BaSrH3Br [C2/m]; PET-OMat-S (machine-learned potential); modulus of rigidity (Hill average) 18.08 GPa; Young's modulus (Voigt–Reuss–Hill average) 45.50 GPa; highest Γ-point phonon frequency of the simulation cell 990.5 cm^-1; mixing energy relative to Ba$_2$H$_3$Br and Sr$_2$H$_3$Br in the P$\bar{3}$m1 structure 7.376 meV/atom; ν (Hill average) 0.258; longitudinal sound speed in the polycrystalline material 3.640 km/s
SnGeSeTe [R3m], at 1 GPa; r²SCAN; lowest optical phonon frequency at Γ (imaginary shown as negative) 62.05 cm^-1; κ$_l$,avg (300 K) 2.105 W/mK; in-plane (⊥ c) lattice thermal conductivity at 300 K 2.518 W/mK; lattice thermal conductivity parallel to c (300 K) 1.278 W/mK; isotropic average of the lattice thermal conductivity tensor at 300 K in the absence of isotopic disorder 2.137 W/mK
Ra$_4$SO$_3$ [C2/m]; r²SCAN; formation enthalpy -2.4 eV atom⁻¹
WTaN$_2$ [P3m1]; PET-MAD-S 1.6 (machine-learned potential); average volume per atom 12 A^3/atom
In$_2$AlGaSe$_6$ [P1], at 4 GPa; PBEsol (remark: doubtful); relative permittivity ε$_r$ (electronic contribution, averaged over directions) 9.012; long-wavelength refractive index n$_∞$ averaged over polarisation directions 3.002
VWN$_2$ [P$\bar{6}$2m]; HSEsol; DOS near E$_F$ (about ±0.4 eV) 0.386 states/eV per atom
Ag$_2$In$_2$Se$_3$S [C2]; PET-OMat-S (machine-learned potential); modulus of rigidity (Hill average) 14.83 GPa; Young's modulus (Voigt–Reuss–Hill average) 40.10 GPa; highest Γ-point phonon frequency of the simulation cell 278.5 cm^-1; mixing energy relative to AgInSe$_2$ and AgInS$_2$ in the I$\bar{4}$2d structure 1.491 meV/atom; ν (Hill average) 0.352; longitudinal sound speed in the polycrystalline material 3.496 km/s
NaCdP [P63/mmc]; LDA; formation enthalpy -0.3 eV atom⁻¹